Computed values

| Formula | Symmetry | Case | Method | Remark | Result |
|---|---|---|---|---|---|
| Al4AsSb3 | P-43m, No. 215 | substitutional Fe impurity at the Al site, chemically ordered alloy | DD-RSH-CAM | - | nearest-neighbour Fe–As distance, charge state 0 2.51 angstrom; distance of the Fe atom from the lattice site, charge 0 0.07 angstrom; nearest-neighbour Fe–As distance, charge state -1 2.53 angstrom; distance of the Fe atom from the lattice site, charge -1 0.10 angstrom |
| CoSi2 | Fm-3m | F migration by the interstitial mechanism, under 1 bar each of HF and H2, as if the solution stayed dilute and no compound formed | r2SCAN + harmonic transition-state theory | not checked against measurements; reaching this path from the most stable site may cost more | base-10 logarithm of the permeability in atoms per meter per second at 100 °C -31.6; base-10 logarithm of the permeability in atoms per meter per second at 400 °C -9.4; base-10 logarithm of the permeability in atoms per meter per second at 800 °C 1.0 |
| parallel bilayer of MgI2 with its upper layer shifted 5/6 of the cell's long diagonal from AbC CaB stacking | - | lateral sites named A, B, C from below, anions in upper case, cations in lower case, AbC AbC at 1/3 | r2SCAN+rVV10 | not checked against measurements | ΔE_stack vs. AbC AbC 40.93 meV per unit cell; vertical separation between the closest atomic planes of neighboring layers 3.995 angstrom |
| amorphous InGaO_x (In/Ga = 2/1) | - | O atom (bonded to 2 In and 1 Ga; 3.40 Å from the defect) at interstitial H (charge +1; as a hydroxyl; nearest metals In at 2.4 Å, In at 2.4 Å, In at 2.7 Å, Ga at 2.7 Å and Ga at 2.9 Å) | LAK on r2SCAN geometries | such values missed their lab check; a learned potential made the glass | ¹⁷O NMR quadrupolar coupling parameter C_Q 4.78 MHz |